DFT results

| Crystal | Symmetry | Case | Method | Remark | Result |
|---|---|---|---|---|---|
| cubic Al3InSb4 | P-43m | Sb vacancy (VSb) | r2SCAN+rVV10 with HSE06 band edges | further charges may be stable | ε(1-/1+) − Ev 0.57 eV; Ec − ε(1-/1+) 0.94 eV; ε(2-/1-) − Ev 1.34 eV; Ec − ε(2-/1-) 0.16 eV; ε(3-/2-) − Ev 1.36 eV; Ec − ε(3-/2-) 0.14 eV |
| rhombohedral TaBa3NaO6 | R-3c | Ba vacancy (VBa) | hybrid DFT (HSE06) | - | ε(1+/2+) − Ev 0.12 eV; Ec − ε(1+/2+) 4.80 eV |
| CuScxGa1−xO2 (x = 0.1) | R-3m | disordered solid solution | hybrid DFT (HSE06) | - | computed E_gap 2.56 eV |
| CuAl(Te1−xSx)2 (x = 0.896) | I-42d | disordered solid solution | hybrid DFT (HSE06) | - | computed E_gap 2.79 eV |
| Th3P4-type Nd3S4(100) | - | a half-occupied layer of Nd termination above 2 S | DFT (r2SCAN) | - | E_surf 0.82 J/m² |
| NbFe6Ge6 | P6/mmm | (0001) surface, ending in 2 Ge over Ge and, on the other side, ending in Ge over 3 Fe | DFT (r2SCAN) | - | averaged surface energy E_surf 1.20 J/m²; mean direction-averaged surface stress (tensile positive) 2.5 N/m |
| monoclinic NiAg2SrF6(10-1) | P2_1/c | F termination above F, F and Ag, from the bulk band edges | r2SCAN+U | - | VBM depth below vacuum 6.10 eV |
| monoclinic CuLa4O7 | C2/m | - | DFT (r2SCAN) | - | average volume per atom 15.2 Å³/atom |